DFT results

| Crystal | Space group | Functional | Remark | Orientationally averaged effective hole mass (harmonic average) [m0] |
|---|---|---|---|---|
| ScInN2 | P4/mmm | LDA | doubtful | 0.515 |
| NaLi4ReO6 | C2 | PBEsol | doubtful | 2.648 |
| Cd2 Mg2 S2 Se1 Te1 | No. 35 | r2SCAN+rVV10 | - | 0.412 |
| O2 Pt1 Zn1 | No. 129 | LAK | doubtful | 0.453 |